Simulation summary

PBE0 predicts that YSc2N3 [I4/mmm] has a calculated E_g of 1.67 eV.

DFT-r2SCAN gives BiCd2Ba2AsF2 [P4mm] ((001)-plane biaxial strain: +1%, cell clamped out of plane) a calculated E_g of 0.74 eV.

DFT-HSE06 gives a sheet of WSe2 an ionization potential (IP) of 5.49 eV.

DFT-r2SCAN gives Cd3STe2 [I-4m2] ((100)-plane biaxial strain: +2%, cell clamped out of plane) a calculated E_g of 0.84 eV.

MACE-MPA-0 (machine-learned potential) gives MnSe [P6_3/mmc] a lowest q = 0 optical phonon frequency ν_opt (minus sign if imaginary) of 106.4 1/cm.

DFT-PBEsol gives Pt2FeMn [P4/mmm] (constrained to the MnFeNi2 lattice) a magnetization M of 1.21 μB/atom.

PBEsol+U gives VTiO4 [I-4m2] (+2% (110) biaxial strain) a D(E) averaged from about 0.2 eV below to about 0.2 eV above E_F of 0.556 states/eV per atom, a spin polarization P close to the Fermi level of 100 % and a largest local spin magnetic moment μ_spin of 1.123 μB.

PBE+U predicts that Fe4EuKAs4 [P4/mmm] has a heat of formation of -0.42 eV per atom.

DFT-PBE gives a sheet of MnNiP2S6 (+2% uniaxial strain along a shortest lattice vector, other dimensions held) a conduction band minimum below the vacuum level of 5.18 eV.

DFT (LDA) predicts that CrO3 [Ama2] (remark: doubtful) has a directionally averaged hole effective mass (harmonic mean) of 2.440 m₀.

r2SCAN+D4 gives CuZnO2 [P3m1] a D(E) averaged from about 0.4 eV below to about 0.4 eV above E_F of 0.684 states/eV per atom.

mBJ predicts that In2ScYO6 [R3] has a calculated E_g of 4.68 eV.

PET-MAD-S 1.6 (machine-learned potential) gives Ga5PSb4 [I-4] (remark: without LO-TO splitting) a top zone-centre optical mode of 323 1/cm.

DFT-PBEsol predicts that Sn2Cu [Cmmm] (constrained to the CuIn2 lattice) has a nearest-neighbor distance averaged over all atoms of 2.790 Å and a mean bond length between the Sn site and its 12 nearest neighbours of 3.061 Å.

vdW-DF-cx+U predicts that Ti2MgP2Cl2 [Cm] has a D(E) averaged from about 0.2 eV below to about 0.2 eV above E_F of 0.741 states/eV per atom.

DFT-PBEsol gives 2H-SiC (initial structure: wurtzite) (remark: doubtful: it includes the strain energy of another functional's geometry) a heat of formation of -0.25 eV per atom. Experimentally, SiC (phase not stated) has a formation enthalpy of -15 kcal/mol (298 K).